When BaLaCuTe$_3$ (Pnma, No. 62) is calculated with r2SCAN+rVV10, the rms displacement of Cu along the a axis at 298 K is 0.138 Å, the rms displacement of Cu along the b axis at 298 K is 0.158 Å, the √⟨u_c²⟩ of Cu at 298 K is 0.141 Å, the rms displacement of Te along the a axis at 298 K is 0.111 Å, the rms displacement of Te along the b axis at 298 K is 0.101 Å and the √⟨u_c²⟩ of Te at 298 K is 0.109 Å.
When MgHgSe$_2$ (Cm, No. 8) (at 300 kelvin) is calculated with r2SCAN+rVV10, the phonon frequency below which 50% of the heat is carried for a grain size of 100 nm is 56 cm⁻¹ and the phonon frequency below which 90% of the heat is carried for a grain size of 100 nm is 98 cm⁻¹.